| Compound | Space group | System | Functional | Remark | Result |
|---|---|---|---|---|---|
| bare InP (110) substrate | - | Cl atom (bonded to Si, and to In of the surface) of intact adsorbed SiMe3Cl, coverage 0.68 per nm² | r²SCAN ΔSCF on r²SCAN+rVV10 geometries | not checked against measurements | shift in chlorine 2p3/2 binding energy from that of chlorine bonded to silicon in trimethylchlorosilane (TMCS) vapor -0.41 eV; initial-state part of the Cl 2p3/2 shift (relative to Cl bonded to Si in gaseous SiMe3Cl) 1.45 eV; final-state (screening) part of the Cl 2p3/2 shift (relative to Cl bonded to Si in gaseous SiMe3Cl) -1.86 eV |
| fluorinated α-Al2O3(0001), with 10.2 F per nm² | - | ligand transfer F* + Zn(C2H5)2 → C2H5* + ZnF(C2H5), which hands C2H5 to a top Al atom (originally bonded to 2 O and 2 F), 1.37 nm² cell | HSE06-D3(BJ)//r²SCAN+rVV10 | not checked against measurements; the starting site has a lower form | ΔE of the deepest bound state found vs. the separated reactants -1.54 eV; ΔE (most strongly bound state found → separated products) 1.89 eV |
| HfO2:Ba,Nb (6.25 and 12.5 cat%, respectively) in the monoclinic P21/c phase | - | stress-free, one quasi-random Hf26Nb4Ba2O64 cell | DFT-PBEsol | - | direction-averaged clamped-strain static permittivity 21.9; smallest principal component of the clamped static dielectric tensor 17.1; intermediate principal component of the static permittivity tensor (clamped) 24.0; greatest principal value of the static relative permittivity tensor at zero strain change 24.5 |
| rhombohedral indium gallium zinc oxide | R3m | Ba on the In site (Ba_In), ordered model, charge -1, no free-carrier scattering, 1e20 defects/cm³ | HSE06 (partly with r²SCAN force constants) + T-matrix and Boltzmann transport | the same calculation in r2SCAN missed its lab check on dopants that give free carriers; the defect's scattering is probably a little low; the real, disordered material conducts heat much less well | mode-averaged phonon-defect scattering rate at 0.5 THz with only the interatomic force constants (IFCs) perturbed 0.013 ns⁻¹; mode-averaged phonon-defect scattering rate at 1 THz with only the interatomic force constants (IFCs) perturbed 0.26 ns⁻¹; mode-averaged phonon-defect scattering rate at 1.5 THz with only the interatomic force constants (IFCs) perturbed 23 ns⁻¹; mode-averaged phonon-defect scattering rate at 2 THz with only the interatomic force constants (IFCs) perturbed 5.0 ns⁻¹; mode-averaged phonon-defect scattering rate at 3 THz with only the interatomic force constants (IFCs) perturbed 33 ns⁻¹; mode-averaged phonon-defect scattering rate at 4 THz with only the interatomic force constants (IFCs) perturbed 51 ns⁻¹ |
| α-germanium | - | substitutional Ni (Ni_Ge), in its lowest form at each charge | DFT-HSE06 | - | algebraically smallest eigenvalue of P_ij, the elastic dipole tensor, in the -2 charge state with E_F at the valence-band edge (positive if the crystal expands) -3.5 eV; elastic dipole tensor, middle principal component, q = -2, E_F at VBM, positive if the defect expands the lattice -3.1 eV; maximum principal elastic dipole, charge -2, E_F − E_VBM = 0 (positive for expansion) 3.3 eV |
| bare (010) surface of NiSi (space group Pnma, b < a and b < c) | - | N atom (bonded to 2 C and Hf) of intact adsorbed HfCp(NMe2)3, coverage 0.44 per nm² | r²SCAN+rVV10 | the thin slab distorts; the surface is metastable, as it has a lower form | N–C bond length 1.45 Å; N–Hf bond length 2.03 Å; vertical offset Δz from the highest non-H atom of the pre-adsorption surface 3.0 Å |
| aqueous Si(OH)3-OPO(OH)2 + H2F3⁻ reaction (Si–O cleavage, cluster model of phosphosilicate glass) | - | 3 further explicit waters, etchant at 1 mol/L, associative path | ωB97M-V/SMD//B3LYP-D4 | this method missed its lab check | gas-phase electronic component of the free-energy barrier at 25 °C 47.3 kJ mol⁻¹; solvation contribution to the Gibbs free energy of activation (implicit solvent, 25 °C) -17.0 kJ mol⁻¹; zero-point energy contribution to the Gibbs free energy of activation at 25 °C 1.4 kJ mol⁻¹; thermal enthalpy contribution to ΔG‡ at 25 °C -3.5 kJ mol⁻¹; entropy correction (-TΔS) to the Gibbs activation energy at 25 °C 9.0 kJ mol⁻¹ |
| reaction Ti(CH3CH(CH3)O)4* → Ti(CH3CH(CH3)O)3(CH3C(CH3)O)* + H* on Si-terminated C54-TiSi2(111) precovered with 3.3 N(CH3)2 per nm² | - | 1.82 nm² cell | harmonic transition-state theory on r²SCAN+rVV10//rev-vdW-DF2 | the same calculation in rev-vdW-DF2 missed its lab check on clean surfaces' barriers; may be too fast, as any rise to the separated fragments isn't counted | 200 °C forward rate constant, log10(k/s⁻¹) -3.6; 300 °C forward rate constant, log10(k/s⁻¹) -0.6; 400 °C forward rate constant, log10(k/s⁻¹) 1.6; log10 of the reactive sticking coefficient at 300 °C, neglecting site blocking by the layer -11.9 |
| acetic acid adsorbed on GaN(10-10), with one OH on each top Ga and one H on each top N | - | coverage 1.01 per nm², intact | r²SCAN+rVV10 | not checked against measurements | adsorption energy, defined as E(adsorbate/surface) − E(surface) − E(free adsorbate) -1.00 eV |
| tetragonal hafnium silicate | I4_1/amd | P–B defect pair (P_Si–B_Si), charge +1, spin 1/2, about Cs symmetry, nucleus: Hf with 8 O at 2.09 to 2.36 Å, 2.36 Å from the atom with the most spin | DFT-HSE06 | - | spin density integrated over the atom's Voronoi cell -0.009 electrons; net p-electron spin within the atom's projector augmented-wave sphere -0.001 electrons; N_d↑ − N_d↓ in the atom's PAW sphere -0.008 electrons |
| magnesium aluminate spinel | - | Zn interstitial defect (Zn_i) | r²SCAN with HSE06 band edges | a lower state may be missing | zero-phonon transition energy for hole capture by the q = 0 defect 6.08 eV; relaxation energy for hole capture in charge state 0 2.04 eV; average vibrational quantum for hole capture by a center of charge 0 58 meV; classical nonradiative hole-trapping barrier (defect charge 0 before capture) 1.99 eV; emission bandwidth at 300 K for hole capture by a center of charge 0 0.90 eV |
| gas-phase dissociative ionization e⁻ + Te(OiPr)2 → Te(OiPr) + OiPr⁺ (rearranged) + 2 e⁻ | - | - | B2GP-PLYP-D3(BJ)//ωB97X-D3(BJ) | not checked against measurements | reaction threshold energy from thermochemistry at 0 K 8.08 eV |